{"formula": "GeSi13", "sg": "Cm, no. 8", "case": "arsenic-on-silicon substitution (site 7 of 7), 1 in 65", "xc": "HSE06", "substitution energy [eV]": 0.6}
{"formula": "Ba3Au4 (100) surface", "sg": "Immm, no. 71", "case": "10.9 Å film", "xc": "r²SCAN", "mean distance to the nearest neighbour [Å]": 3.064, "distance between the film's outermost nuclei [Å]": 8.968, "shortest distance between two atoms [Å]": 2.753}
{"formula": "La2GeS5", "sg": "Pbam, no. 55", "case": "neutral interstitial lithium, 32-atom cell, from the pure elements", "xc": "MACE-MPA-0 (machine-learned potential)", "defect formation energy [eV]": -2.0}
{"formula": "SiSbTe3", "sg": "R-3, no. 148", "case": "freestanding sheet, 2 layers", "xc": "HSE12s", "ionization energy [eV]": 5.1}
{"formula": "GdTe2", "sg": "P4/nmm, no. 129", "xc": "HISS", "spin polarisation near the Fermi level [%]": 13.12, "largest spin moment on one atom [μB]": 7.086}
{"formula": "CuSnSb (11-20) surface", "sg": "P3m1, no. 156", "case": "8.1 Å film", "xc": "LDA", "density of states within about 0.2 eV of the Fermi level [states/eV per atom]": 0.617}
{"formula": "ScPdAu4", "sg": "C2/m", "case": "(010) surface, 4.3 Å film", "xc": "PBEsol", "work function [eV]": 5.0}
{"formula": "Y2Zr2O7", "sg": "C2/m, no. 12", "case": "nitrogen-on-oxygen substitution (4-fold site), 1 in 21", "xc": "PBEsol", "net spin moment of the cell [μB]": 1, "largest spin moment on one atom [μB]": 0.601}
{"formula": "CaRh2Al2 (100) surface", "sg": "P4/mbm, no. 127", "case": "7.4 Å film", "xc": "PBEsol", "work function [eV]": 4.5}
{"formula": "CaY2ZrO6", "sg": "R3", "case": "Ba substituting for Y (site 2 of 2), 1 in 8", "xc": "HSE06", "remark": "doubtful: it includes the strain energy of another functional's geometry", "substitution energy [eV]": 5.9}
{"formula": "MgZn2Cd3S2Se4", "sg": "Cm, no. 8", "xc": "PET-OMAD-S (machine-learned potential)", "transverse speed of sound in a polycrystal [km/s]": 1.952, "elastic Debye temperature [K]": 224.7}
{"formula": "Mg2CoZn3", "sg": "R-3m, no. 166", "case": "neutral magnesium-on-zinc antisite, 24-atom cell", "xc": "PBEsol", "density of states within about 0.4 eV of the Fermi level [states/eV per atom]": 0.468}
{"formula": "HfTi3Al2", "sg": "P-3m1", "case": "Nb substituting for Hf, 1 in 6", "xc": "HSE06", "density of states within about 0.4 eV of the Fermi level [states/eV per atom]": 0.690}
{"formula": "Co3Si", "case": "(100) film, about 8 Å thick, with Fe for the outermost Co", "xc": "r²SCAN", "remark": "doubtful", "density of states within about 0.2 eV of the Fermi level [states/eV per atom]": 0.558, "spin polarisation near the Fermi level [%]": -49.56}
{"formula": "NiSe", "sg": "R-3m, no. 166", "case": "freestanding sheet, 4 layers", "xc": "HSE06+D3(BJ)", "density of states within about 0.2 eV of the Fermi level [states/eV per atom]": 0.539}
{"formula": "Ru2CoAl3", "sg": "P4/mmm", "case": "(101) surface, 8.4 Å film", "xc": "PBEsol", "mean distance to the nearest neighbour [Å]": 2.470, "distance between the film's outermost nuclei [Å]": 7.147, "shortest distance between two atoms [Å]": 2.392}